Calculated properties

Compound, Case, Theory, Remark, Position of the +1/-1 charge transition level relative to the valence-band maximum of 4H-SiC [eV], E_C − ε(+1/-1) of 4H-SiC [eV], "ε(+1/-1) − E_VBM, a-SiO2 [eV]", "E_C − E_t (+1/-1, a-SiO2) [eV]"
H_i near SiO2 on polar-face 4H-SiC (model 3), "1.7 Å into the 4H-SiC from interface 1, the Si face, (0001), of 4H-SiC against SiO2, bonded to 1 C at charge +1, bonded to 3 Si at charge -1", HSE06, one site in one model; this method missed its lab check, 1.95, 1.18, 4.45, 3.02